Computed values

Within r²SCAN on HSE06 geometries, C_Si-Ga_Si in alpha-quartz SiO₂ (charge 0, spin 1/2, about C1 symmetry, nucleus: O with 1 Si at 1.66 Å, with the most spin) (remark: in a test radical the isotropic part was over 25% off the all-electron value) is found to have a ¹⁷O isotropic hyperfine coupling constant of -91.8 MHz and an anisotropic ¹⁷O hyperfine coupling constant b (A∥ = a + 2b) of -133 MHz.
Within DD-PBE0 on HSE06 geometries, Coᵢ in monoclinic HfO₂ (charge 0, spin 1/2, about C1 symmetry, nucleus: O with 1 Co at 2.01 Å and 3 Hf at 2.12 to 2.16 Å, 2.01 Å from the atom with the most spin) is found to have a ¹⁷O isotropic hyperfine coupling constant of -14.3 MHz, an anisotropic ¹⁷O hyperfine coupling constant b (A∥ = a + 2b) of -4.28 MHz, a ¹⁷O quadrupole coupling constant of -1.77 MHz and a local spin population from Voronoi analysis of 0.014 electrons.